PBE run on KNaPbP2 in P-4m2 finished: a = 4.596 angstrom, lattice constant c = 7.795 angstrom, crystal density = 3.341 g/cm3, average nearest-neighbor distance ⟨dNN⟩ = 2.882 angstrom, mean nearest-neighbour (NN) distance of phosphorus for a coordination number of 4 = 2.786 angstrom
TPSS run on In3GaAlAs5 in R3m, (11-20) surface, 4.2 Å thick film finished: ionization potential = 5.24 eV
PW91 run on SiGeO4 in Cmmm, (100) surface, 9.2 Å thick film (remark: doubtful: it includes the strain energy of another functional's geometry) finished: γ_surf = 1.13 J m-2
PBEsol run on Hf2TiCN2 in P-3m1, neutral titanium vacancy, supercell of 24 atoms finished: average outward relaxation of the first-neighbor shell around the defect = 0.099 angstrom, maximum atomic displacement in the host lattice = 0.100 angstrom